With r²SCAN, we obtain for interstitial H in rutile SnO2 in P42/mnm (charge +1, Cs symmetry) a bond length H-O (at the defect) of 0.987 Å, a distance H···O (to the nearest acceptor that the defect's H faces) of 2.055 Å and a net spin moment of 0 μB.
Calculations on Si on Zr's site next to interstitial H in monoclinic ZrO2 in P21/c (charge +1, C1 symmetry) with HSE06 at r²SCAN's lattice yield a bond length H-O (at the defect) of 0.982 Å, a distance H···O (to the nearest acceptor that the defect's H faces) of 1.732 Å and a mean distance from Si to 4 O neighbours (for the defect's Si) of 1.646 Å.
Calculations on the Ga-H pair (Ga(Al)–Hᵢ) in α-alumina (charge state +1, C1 symmetry) with r²SCAN yield a bond length H-O (at the defect) of 0.994 Å, a distance H···O (to the nearest acceptor that the defect's H faces) of 1.726 Å and a net spin moment of 0 μB.
With r²SCAN, we obtain for Al on Hf's site next to interstitial H in monoclinic HfO2 in P21/c (charge 0, C1 symmetry) a bond length H-O (at the defect) of 0.972 Å, a distance H···O (to the nearest acceptor that the defect's H faces) of 2.061 Å, a mean distance from Al to 3 O neighbours (for the defect's Al) of 1.898 Å and a net spin moment of 0 μB.
Calculations on the S-H pair (S(O)–Hᵢ) in B4 zinc oxide (q = +1, point group Cs) with r²SCAN (remark: further local modes may be missing) yield a bond length H-O (at the defect) of 0.976 Å and a net spin moment of 0 μB.
With r²SCAN, we obtain for B on Si's site next to interstitial H in α-quartz SiO2 in P3221 (charge 0, C1 symmetry) a bond length H-O (at the defect) of 0.967 Å, a distance H···O (to the nearest acceptor that the defect's H faces) of 2.249 Å, a mean distance from B to 3 O neighbours (for the defect's B) of 1.372 Å and a net spin moment of 0 μB.
Calculations on the vacancy-H pair (Va(Ga)–Hᵢ) in β-gallium oxide in C2/m, #12 (charge -2, at a 4-fold site of Ga, 4-fold site of Ga and a 4-fold site of Ga, C1 symmetry) with HSE06 at r²SCAN's lattice yield a bond length H-O (at the defect) of 0.968 Å and a distance H···O (to the nearest acceptor that the defect's H faces) of 2.09 Å.
With HSE06 at r²SCAN's lattice, we obtain for a H interstitial in rutile titanium dioxide in P4₂/mnm, #136 (q = +1, point group Cs) (remark: the perfect host has unstable modes in r2SCAN) a bond length H-O (at the defect) of 0.973 Å and a distance H···O (to the nearest acceptor that the defect's H faces) of 2.111 Å.